{"formula": "rocksalt PbS", "xc": "r2SCAN", "K_0 [GPa]": 58, "experimental value": "bulk modulus 58.6 GPa (galena, 298 K, adiabatic, from single-crystal constants)"}
{"formula": "Mn5Si3-type Zr₅Si₃", "xc": "r2SCAN", "crystal density [g cm⁻³]": 5.82, "energy relative to competing phases [meV per atom]": 22, "cohesive energy of the solid [eV/atom]": 6.17, "N(E_F) [per eV per atom]": 0.37, "experimental value": "density 6.04 g/cm³ (X-ray)"}